Within r2SCAN, Ti2MnPtC (P4/mmm) is found to have an average Bader volume of Ti of 9.3 Å3, an average Bader volume of Mn of 11.1 Å3, an average Bader volume of Pt of 26.2 Å3 and an average Bader volume of C of 11.4 Å3.

Within r2SCAN, Sc6Cu5Zn (Cmmm) is found to have an average Bader volume of Sc of 11.7 Å3, an average Bader volume of Cu of 22.7 Å3 and an average Bader volume of Zn of 22.8 Å3.

Within r2SCAN+rVV10, Rb3YNp2Te6 (C2/m) is found to have an average Bader volume of Rb of 29.8 Å3, an average Bader volume of Y of 16.9 Å3, an average Bader volume of Np of 24.2 Å3 and an average Bader volume of Te of 50.5 Å3.

Rb2MnTiS4 (Fddd) was studied in r2SCAN+rVV10, where its average Bader volume of Rb equals 29.5 Å3, its average Bader volume of Mn equals 13.4 Å3, its average Bader volume of Ti equals 10.1 Å3 and its average Bader volume of S equals 35.9 Å3.

Within r2SCAN, ThCuPO (P4/nmm) is found to have an average Bader volume of Th of 18.4 Å3, an average Bader volume of Cu of 12.2 Å3, an average Bader volume of P of 20.7 Å3 and an average Bader volume of O of 11.6 Å3.

CaEuTe2 (R-3m) was studied in r2SCAN+rVV10, where its average Bader volume of Ca equals 14.9 Å3, its average Bader volume of Eu equals 21.8 Å3 and its average Bader volume of Te equals 48.3 Å3.

Within r2SCAN, SrLaPd4Si4 (P4/mmm) is found to have an average Bader volume of Sr of 17.1 Å3, an average Bader volume of La of 20.6 Å3, an average Bader volume of Pd of 19.7 Å3 and an average Bader volume of Si of 16.8 Å3.

Within r2SCAN, SrAuInGa2 (Imm2) is found to have an average Bader volume of Sr of 19.6 Å3, an average Bader volume of Au of 28.8 Å3, an average Bader volume of In of 23.0 Å3 and an average Bader volume of Ga of 21.3 Å3.

TlCuHg2F8 (P-1) was studied in r2SCAN+U, where its average Bader volume of Tl equals 18.3 Å3, its average Bader volume of Cu equals 10.6 Å3, its average Bader volume of Hg equals 17.8 Å3 and its average Bader volume of F equals 13.1 Å3.

KMgNpCl6 (P-31c) was studied in r2SCAN+U, where its average Bader volume of K equals 22.5 Å3, its average Bader volume of Mg equals 5.6 Å3, its average Bader volume of Np equals 21.6 Å3 and its average Bader volume of Cl equals 35.9 Å3.

Within r2SCAN, Sc2Ni2Zn3 (C2/m) is found to have an average Bader volume of Sc of 11.5 Å3, an average Bader volume of Ni of 17.5 Å3 and an average Bader volume of Zn of 16.5 Å3.

LaCuAl (Pnma) was studied in r2SCAN, where its average Bader volume of La equals 23.2 Å3, its average Bader volume of Cu equals 22.4 Å3 and its average Bader volume of Al equals 17.4 Å3.

Within r2SCAN+rVV10, HfTeSe (C2/m) is found to have an average Bader volume of Hf of 13.9 Å3, an average Bader volume of Te of 39.2 Å3 and an average Bader volume of Se of 31.8 Å3.

Cl (Cmce) was studied in r2SCAN+rVV10, where its average Bader volume of Cl equals 25.6 Å3.

Tl2Cr2SnSe6 (C2/m) was studied in r2SCAN+rVV10, where its average Bader volume of Tl equals 30.7 Å3, its average Bader volume of Cr equals 10.8 Å3, its average Bader volume of Sn equals 16.7 Å3 and its average Bader volume of Se equals 29.8 Å3.

Within r2SCAN, Mn2AuGa (P4/mmm) is found to have an average Bader volume of Mn of 12.1 Å3, an average Bader volume of Au of 21.9 Å3 and an average Bader volume of Ga of 15.8 Å3.

Within r2SCAN+rVV10, Ba6As2P (P21/c) is found to have an average Bader volume of Ba of 41.6 Å3, an average Bader volume of As of 50.0 Å3 and an average Bader volume of P of 43.7 Å3.

Within r2SCAN, Ba4Bi3ZnO12 (Im-3m) is found to have an average Bader volume of Ba of 23.2 Å3, an average Bader volume of Bi of 12.6 Å3, an average Bader volume of Zn of 9.2 Å3 and an average Bader volume of O of 13.9 Å3.

Within r2SCAN+rVV10, SbI3Cl8 (P-1) is found to have an average Bader volume of Sb of 12.4 Å3, an average Bader volume of I of 37.2 Å3 and an average Bader volume of Cl of 30.3 Å3.

Within r2SCAN, Zr3InS (Cmcm) is found to have an average Bader volume of Zr of 18.3 Å3, an average Bader volume of In of 29.9 Å3 and an average Bader volume of S of 21.0 Å3.

Zr6CoZn (I4/mmm) was studied in r2SCAN, where its average Bader volume of Zr equals 20.5 Å3, its average Bader volume of Co equals 20.6 Å3 and its average Bader volume of Zn equals 20.1 Å3.

Ag5SbSe4 (Cmc21) was studied in r2SCAN, where its average Bader volume of Ag equals 20.7 Å3, its average Bader volume of Sb equals 27.2 Å3 and its average Bader volume of Se equals 26.4 Å3.

Within r2SCAN, Ni15AlGe4 (P4/mmm) is found to have an average Bader volume of Ni of 11.1 Å3, an average Bader volume of Al of 5.0 Å3 and an average Bader volume of Ge of 12.3 Å3.

La2PtCuSn4 (Amm2) was studied in r2SCAN, where its average Bader volume of La equals 24.5 Å3, its average Bader volume of Pt equals 26.2 Å3, its average Bader volume of Cu equals 17.1 Å3 and its average Bader volume of Sn equals 26.8 Å3.

SnTe2 (Ibam) was studied in r2SCAN+rVV10, where its average Bader volume of Sn equals 23.9 Å3 and its average Bader volume of Te equals 47.0 Å3.

Ba2Pt3AgSb4 (P-4m2) was studied in r2SCAN+rVV10, where its average Bader volume of Ba equals 25.5 Å3, its average Bader volume of Pt equals 25.6 Å3, its average Bader volume of Ag equals 20.6 Å3 and its average Bader volume of Sb equals 24.1 Å3.

ScMgGaAl (Pmmm) was studied in r2SCAN, where its average Bader volume of Sc equals 12.5 Å3, its average Bader volume of Mg equals 6.5 Å3, its average Bader volume of Ga equals 28.2 Å3 and its average Bader volume of Al equals 25.6 Å3.

Within r2SCAN+rVV10, K2NaTlAs2 (Ibam) is found to have an average Bader volume of K of 24.2 Å3, an average Bader volume of Na of 10.0 Å3, an average Bader volume of Tl of 26.6 Å3 and an average Bader volume of As of 45.7 Å3.

V3W4Mo (P4/mmm) was studied in r2SCAN, where its average Bader volume of V equals 10.2 Å3, its average Bader volume of W equals 18.2 Å3 and its average Bader volume of Mo equals 14.7 Å3.

Ca3P2 (P-3m1) was studied in r2SCAN+rVV10, where its average Bader volume of Ca equals 15.1 Å3 and its average Bader volume of P equals 42.7 Å3.

Within r2SCAN, Sr3Ag2Ga7 (R-3m) is found to have an average Bader volume of Sr of 19.3 Å3, an average Bader volume of Ag of 21.5 Å3 and an average Bader volume of Ga of 22.2 Å3.

Sr2FeTiO6 (Fm-3m) was studied in r2SCAN+U, where its average Bader volume of Sr equals 15.3 Å3, its average Bader volume of Fe equals 6.7 Å3, its average Bader volume of Ti equals 6.6 Å3 and its average Bader volume of O equals 12.2 Å3.